First-principles data

## monoclinic Hf₃S₁₆Sn₄Zr in P2/m
PW91 results
remark: doubtful: it includes the strain energy of another functional's geometry
ZrSnS₄–HfSnS₄ mixing energy (Imma endmembers as reference): -0.024 meV/atom